Simulation summary

HgS (mercury sulfide) (Pnma)
functional: r2SCAN+D4
density: 7.75 g/cm³
energy above competing phases: 23 meV/atom
expt.: HgS (phase not stated): density 8.1 g/cm³

Zr2NbC3 (P63/mmc), (10-13) surface
functional: r2SCAN meta-GGA
surface energy: 2.46 J/m²

β-hafnium oxide phosphate
functional: HSE06 hybrid DFT
calculated least direct gap: 6.89 eV
calculated band gap with spin-orbit coupling: 6.71 eV

aluminum chloride (AlCl₃) (R3̄c), (112̄6) surface
functional: r2SCAN meta-GGA
surface energy: 0.08 J/m²